Crystal  Space group  Method  one-dimensional r.m.s. amplitude of vibration of lithium atoms at 0 K [Å]  one-dimensional r.m.s. amplitude of vibration of praseodymium atoms at 0 K [Å]  one-dimensional r.m.s. amplitude of vibration of oxygen atoms at 0 K [Å]
LiPrO2  P2_1/c, No. 14  r2SCAN  0.085  0.031  0.057